## NaSmSe2 [R-3m]
hybrid DFT (HSE06) results
computed electronic band gap: 0.0 eV

## Co6GaAl5 [Cmmm], (010) surface, 6.0 Å film
DFT-PBEsol results
computed electronic band gap: 0.0 eV

## UBi2O6 [P-3m1], (11-20) surface, 7.8 Å film
HISS results
computed electronic band gap: 3.4 eV

## MnNi2Zn [I4/mmm], (100) surface, 7.5 Å film
HLE17 results
computed electronic band gap: 0.0 eV

## ordered AlGaS0.5Te2.5 [P1]
r2SCAN0 results
remark: doubtful
computed electronic band gap: 1.6 eV

## Ba5SrTiO8 [Immm]
hybrid DFT (HSE06) results
computed electronic band gap: 3.5 eV

## MgNi5Te6 [P-31m]
hybrid DFT (HSE06) results
computed electronic band gap: 0.0 eV

## OsTlO3 [R-3], (11-20) facet, slab thickness = 10.9 Å
hybrid DFT (HSE06) results
remark: doubtful: the gap is so narrow that the bands may be crossed or inverted
computed electronic band gap: 0.0 eV

## La3Ga2Ge4 [C2/m], (001) facet, slab thickness = 8.5 Å
DFT-PBEsol results
computed electronic band gap: 0.0 eV

## Ir3Rh5 [P4/mmm], (110) facet, slab thickness = 3.8 Å
hybrid DFT (HSE06) results
computed electronic band gap: 0.0 eV

## Zr3FeN [Cmcm], (110) facet, slab thickness = 12.5 Å
DFT-PBEsol results
computed electronic band gap: 0.0 eV

## KAuS3 [C2/c], (001) facet, slab thickness = 3.4 Å
hybrid DFT (HSE06) results
computed electronic band gap: 3.3 eV

## ScGaAl, (001) film, about 8 Å thick (on the ordered crystal's own axes), with Ge for the outermost Ga
PBEsol+SOC results
computed electronic band gap: 0.0 eV

## Ti4NbGe3 [I4/mcm], (101) facet, slab thickness = 11.3 Å
HISS results
computed electronic band gap: 0.0 eV

## Hf3ZrGaSi [C2]
HISS results
computed electronic band gap: 0.0 eV

## InAl2AsSb2 [Imm2], (010) surface, 12.9 Å film
hybrid DFT (HSE06) results
computed electronic band gap: 1.3 eV

## B3N2P [I-4m2], (100) surface, 4.2 Å film
rev-vdW-DF2 results
computed electronic band gap: 0.0 eV

## Co3Pt4Ni [I4/mmm], (100) facet, slab thickness = 3.8 Å
PBEsol+DMFT results
computed electronic band gap: 0.0 eV

## YNi2Zn4, (100)-cut slab, thickness ≈ 10 Å, indices referred to the ordered cell, Ag substituted for the outermost Zn
HISS results
computed electronic band gap: 0.0 eV

## Pt2Al, (100) film, about 11 Å thick, with Au for the outermost Pt
rev-vdW-DF2 results
computed electronic band gap: 0.0 eV

## Cu4LaSb3O4S2Se2 [I4mm]
vdW-DF-cx results
computed electronic band gap: 0.2 eV

## FeRhPd [P4/nmm], (110) facet, slab thickness = 3.8 Å
hybrid DFT (HSE06) results
computed electronic band gap: 0.0 eV

## Pd5Au2Zn2 [C2/m], (010) facet, slab thickness = 4.0 Å
DFT (r2SCAN) results
computed electronic band gap: 0.0 eV

## BaThSb2 [R-3m], (11-20) surface, 9.2 Å film
HISS results
computed electronic band gap: 0.9 eV